Calculated properties

Compound, Space group, System, Method, Remark, Work function [eV]
AgCu₉, P4/mmm, "(101) slab, film thickness 10.2 Å", HSEsol, -, 4.37
YWC₂, Pnma, "(110) slab, film thickness 4.3 Å", HSE12s+SOC, -, 3.72
YZrZn2, Fm-3m, "(110) surface, 4.8 Å film", r2SCAN, -, 2.99
Hf₂ZrVN₄, R3m, "(112̄0) slab, film thickness 7.9 Å", vdW-DF-cx, -, 3.04
Ti₄MoIr₅, P4/mmm, "(110) slab, film thickness 6.1 Å", PBEsol, -, 4.50
Zr₆S₃Se₈Cl, -, "2D form, far configuration", HSE06, doubtful, 5.07
BaCuSe₂, -, "(001)-oriented slab, thickness t ≈ 9 Å (ordered-cell indices), Te substitution at the outermost Se sites", PBEsol, -, 5.26
VPtB, Cmcm, "(001) slab, film thickness 5.8 Å", r2SCAN, -, 4.32
AgCu₇, -, "(100)-oriented slab, roughly 7 Å in thickness, outermost Ag sites occupied by Rh", LDA, -, 4.96
Ti₂AlC, R3m, "(112̄0) slab, film thickness 7.6 Å", PBEsol, -, 3.16
La₂Pd₄P₃, I4̄m2, "(100) slab, film thickness 4.2 Å", mBEEF, -, 3.90
Cu2Ni3Ge2, R-3m, "(0001) surface, 12.3 Å film", r2SCAN+rVV10, -, 4.20
OsRuP₄, P2/m, "(110) slab, film thickness 10.1 Å", PBEsol, -, 5.05
MgRh₃In₂, P3̄m1, "(112̄0) slab, film thickness 8.9 Å", r2SCAN+SOC, -, 4.42
W₂Si, Fddd, "(010) slab, film thickness 6.3 Å", HSE06, -, 4.24
SrIrRh₂Ga₄, R3̄m, "(101̄0) slab, film thickness 6.1 Å", HISS, -, 3.89